First-principles data

Compound & Symmetry & System & Method & Result \\
\hline
ordered MoS$_{1.25}$Se$_{0.75}$ & P3m1, no. 156 & biaxially strained by -2.4% in the (0001) plane & optB88-vdW & computed minimum vertical band gap 1.389 eV \\
ordered Mg$_{0.5}$Zn$_{0.5}$Cu$_{3}$ & P4/mmm, no. 123 & - & LAK & D(E) averaged from about 0.2 eV below to about 0.2 eV above E$_{F}$ 0.275 states/eV per atom \\